[DFT-r2SCAN] a-InGaZnO4 model prepared by cooling at 270 K/ps, In atom (with a share of the trapped electrons; neighbours O at 2.20, 2.23 and 2.25 Å; nearest metal Zn at 2.69 Å; 4.03 Å from the defect) at interstitial H (charge -1; as a hydroxyl; nearest metals Zn at 2.5 Å, Ga at 2.8 Å, In at 2.9 Å, Zn at 3.0 Å and Ga at 3.1 Å) (remark: a learned potential made the glass; metals trap two of the electrons, and in HSE06 such forms are almost never as stable as charge +1; includes a lasting rearrangement of the glass): additional s electron count in the atom's sphere compared with its defect-free value = 0.27
[r2SCAN + transition-state theory with r2SCAN vibrations] NiSi in Pnma, 0.2 at.% excess Ni (remark: this method missed its lab check on diffusion in compounds; a lower path may exist): Arrhenius activation energy of the c-axis mass-transport diffusion coefficient of Ni (not the tracer coefficient) at 300 °C = 2.49 eV, base-10 logarithm of the net-transport diffusion coefficient of nickel along [001], as distinct from its tracer value, in cm²/s at 100 °C = -34.0, base-10 logarithm of the net-transport diffusion coefficient of nickel along [001], as distinct from its tracer value, in cm²/s at 300 °C = -22.5, base-10 logarithm of the net-transport diffusion coefficient of nickel along [001], as distinct from its tracer value, in cm²/s at 400 °C = -19.2, c-axis diffusion prefactor D_0 for net mass transport of Ni (non-tracer) = 0.3 cm²/s, activation volume ΔV* of the net-transport diffusion coefficient of Ni along c (not the tracer coefficient) = 0.44 atomic volumes
[DFT-PBEsol] hydrogen-covered 2×1 silicon (001) surface, band of the Ge-H stretch of GeH bonded to three Si (one mode per cell) at the reacting site before the step BH3(g) + H* → BH2* + H2(g) (at a surface Ge atom next to Si), 2.4 nm² cell: harmonic vibrational frequency = 2014 cm^-1
[r2SCAN+rVV10] hydrogen-covered germanium (110) surface, reaction SiH2Cl2(g) + H* → SiH2Cl* + HCl(g) (exchange with a surface group; the two bonds swap partners) at a surface Ge atom, 1.36 nm² cell (remark: not checked against measurements): adsorption energy before reaction (negative if bound) = -0.26 eV, E(separated products) − E(separated reactants) = 0.58 eV, energy change from separated reactants to products still adsorbed on the surface = 0.42 eV, ΔE_des of the gaseous product = 0.16 eV